When Li<sub>2</sub>CdSnS<sub>4</sub> [#82] is calculated with DFT (r2SCAN), the enthalpy of formation is -1.0 eV per atom.

We ran DFT (r2SCAN) on TiMnAs<sub>2</sub> [#164] and found that its enthalpy of formation is -0.8 eV per atom.

We ran DFT (r2SCAN) on NaLaSe2 [R-3m] and found that its enthalpy of formation is -2.0 eV per atom.

When TbZrPt<sub>6</sub> [#123] is calculated with DFT (r2SCAN), the enthalpy of formation is -1.1 eV per atom.